Computed values

| formula | case | theory | remark | partial charge of the reacting H atom at the transition state from Bader analysis [e] | partial charge of the reacting Ru atom at the transition state from Bader analysis [e] | partial charge of the reacting C atom at the transition state from Bader analysis [e] |
|---|---|---|---|---|---|---|
| model native oxide of Mo: a-MoO3, 4.1 OH nm⁻² | reaction O-H* + Ru(EtCp)2 → O-Ru(EtCp)* + EtCpH (Ru(EtCp)2 = bis(ethylcyclopentadienyl)ruthenium) at a full inhibitor layer of 3-hexyne (bound by hexyne + H* → C6H11*; 2.7 per nm²), less one molecule per cell,, 1.46 nm² surface unit cell | r2SCAN+rVV10 | an unconfirmed saddle; one patch of a glass that a learned potential made | 0.48 | 0.84 | -0.19 |